Calculated properties

IrLa$_{4}$RhTe$_{2}$ (space group P2/m)
functional: r2SCAN+rVV10
D(E$_{F}$) with spin-orbit interaction: 0.67 per eV per atom

CoGeSr (space group Pnma)
functional: r²SCAN
conduction-band density-of-states effective mass: 3.9 m_e
conduction band effective density of states N$_{c}$ at room temperature: 1.9e+20 per cm³
E(next same-spin CB) − E(lowest CB): 0.08 eV
hole effective mass: 3.2 m_e
valence-band density-of-states effective mass: 5.4 m_e
effective DOS N$_{v}$ (T = 300 K): 3.1e+20 per cm³